First-principles data

Formula; Symmetry; Theory; Result
tetragonal MnTi4N5; I4/m, tetragonal; r²SCAN+SOC; "μ_orb of Mn (spins ∥ [1 −1 0]) -0.004 μB; μ_orb of Mn (spins ∥ [110]) -0.004 μB"
monoclinic Na2Mn2CrS6; C2/m, monoclinic; r²SCAN+SOC; "μ_orb of Mn (spins ∥ [2 0 −1]) -0.001 μB; μ_orb of Cr (spins ∥ [2 0 −1]) -0.017 μB; Mn orbital moment for magnetization along the b axis 0.003 μB; Cr orbital moment for magnetization along the b axis -0.017 μB"
orthorhombic CrAsTe; Pca21, orthorhombic; r²SCAN+SOC; "Cr orbital moment for magnetization along the c axis -0.009 μB; As orbital moment for magnetization along the c axis 0.002 μB; Te orbital moment for magnetization along the c axis 0.005 μB; Cr orbital magnetic moment (spin quantization axis along a) -0.009 μB; As orbital magnetic moment (spin quantization axis along a) 0.002 μB; Te orbital magnetic moment (spin quantization axis along a) 0.005 μB"
tetragonal Mn2GaAl; P4/mmm, tetragonal; r²SCAN+SOC; "Mn orbital moment for magnetization along the c axis 0.016 μB; Mn orbital magnetic moment (spin quantization axis along a) 0.011 μB"
trigonal K2Fe(AsO4)2; P-3, trigonal; r²SCAN+SOC; "orbital magnetic moment of iron with spins along [1 0.75 0.35] -0.001 μB; orbital magnetic moment of iron with spins along [−0.29 1 −0.07] 0.015 μB"
tetragonal Tl3Mn2Cl2F5; I4/mmm, tetragonal; r²SCAN+SOC; "Mn orbital moment for magnetization along the c axis 0.002 μB; μ_orb of Mn (spins ∥ [110]) 0.002 μB"
tetragonal MnPdPt4As; P4/mmm, tetragonal; r²SCAN+SOC; "Pt orbital magnetic moment (spin quantization axis along a) 0.001 μB; As orbital magnetic moment (spin quantization axis along a) -0.004 μB"
CrAu4Zn3; R-3m; r²SCAN+SOC; "orbital magnetic moment of chromium with spins along [0.50 1 −0.09] -0.038 μB; orbital magnetic moment of chromium with spins along [0.50 1 0.33] -0.037 μB"
monoclinic Cr5Mn; C2/m, monoclinic; r²SCAN+SOC; "orbital magnetic moment of manganese with spins along [1 0 0.47] 0.007 μB; Mn orbital moment for magnetization along the b axis 0.007 μB"
tetragonal Zr2FeIn; P4/mmm, tetragonal; r²SCAN+SOC; "Zr orbital moment for magnetization along the c axis -0.015 μB; Fe orbital moment for magnetization along the c axis 0.039 μB; Zr orbital magnetic moment (spin quantization axis along a) -0.019 μB; Fe orbital magnetic moment (spin quantization axis along a) 0.042 μB"
hexagonal Sc3Zr3MnSb2; P-62m, hexagonal; r²SCAN+SOC; "Sc orbital moment for magnetization along the c axis -0.006 μB; Mn orbital moment for magnetization along the c axis 0.012 μB; Sc orbital magnetic moment (spin quantization axis along a) -0.007 μB; Mn orbital magnetic moment (spin quantization axis along a) 0.006 μB"
tetragonal Ti2MnIr2AgGa2; P-4m2, tetragonal; r²SCAN+SOC; "Mn orbital moment for magnetization along the c axis 0.025 μB; Mn orbital magnetic moment (spin quantization axis along a) 0.034 μB"